homogeneous gas-phase protolytic reaction between SiH2I2 and HN(CH3)2 producing SiHI2N(CH3)2 and H2 by transition-state theory with Eckart tunneling on PW6B95-D3(BJ)//ωB97X-D3(BJ) (remark: the same calculation in ωB97M-V missed its lab check on rates) → log₁₀[k∞(100 °C)/(cm³ molec⁻¹ s⁻¹)] -30.1, log₁₀[k∞(200 °C)/(cm³ molec⁻¹ s⁻¹)] -27.1, log₁₀[k∞(300 °C)/(cm³ molec⁻¹ s⁻¹)] -25.0, log₁₀[k∞(400 °C)/(cm³ molec⁻¹ s⁻¹)] -23.4
OH-terminated m-HfO2(-111) (terminal OH: 2.3 nm⁻², bridging OH: 2.3 nm⁻²), C atom (in C3H7AlO; bonded to 3 H and C; one of 2 alike) of the adsorbed product of the step O-H* + O-AlMe(OiPr)* → (O)2Al(OiPr)* + CH4 (earlier: AlMe2(OiPr) monomer binds at O-H and loses Me as CH4), θ = 0.76 nm⁻² by PBEsol ΔSCF on r2SCAN+rVV10 geometries (remark: not checked against measurements; the product may have lower forms) → C 1s ΔBE relative to C bound to 3 H and C in gas-phase DMAI -0.57 eV